Calculated properties

1. BN (space group F-43m), Ni on B's site, charge +1, spin 1, about Cs symmetry, nucleus: B with 4 N at 1.55 to 1.57 Å, 2.58 Å from the atom with the most spin: DFT-HSE06 (remark: in a test radical the isotropic part was over 25% off the all-electron value) smallest-magnitude principal value of the ¹¹B hyperfine tensor -0.82 MHz, boron-11 HFC principal value (second largest in magnitude) -3.92 MHz, boron-11 HFC principal value (largest in magnitude) -4.57 MHz, core-polarization correction to the ¹¹B Fermi-contact hyperfine coupling 0.63 MHz
2. C (space group Fd-3m), B on C's site next to Ge on C's site, charge 0, spin 1/2, about C3v symmetry, nucleus: B with 3 C at 1.54 Å and 1 Ge at 1.86 Å, part of the defect and with the most spin: DFT-HSE06 (remark: in a test radical the isotropic part was over 25% off the all-electron value) smallest-magnitude principal value of the ¹¹B hyperfine tensor 5.55 MHz, boron-11 HFC principal value (second largest in magnitude) 5.55 MHz, boron-11 HFC principal value (largest in magnitude) 83.9 MHz, core-polarization correction to the ¹¹B Fermi-contact hyperfine coupling -35.1 MHz
3. α-quartz SiO2 (space group P3_221), B_Si–K_i, charge +1, spin 1/2, about C1 symmetry, nucleus: B with 3 O at 1.35 to 1.38 Å, part of the defect, 2.79 Å from the atom with the most spin: DFT-HSE06 (remark: in a test radical the isotropic part was over 25% off the all-electron value) smallest-magnitude principal value of the ¹¹B hyperfine tensor -1.19 MHz, boron-11 HFC principal value (second largest in magnitude) -1.47 MHz, boron-11 HFC principal value (largest in magnitude) 1.71 MHz, core-polarization correction to the ¹¹B Fermi-contact hyperfine coupling 0.02 MHz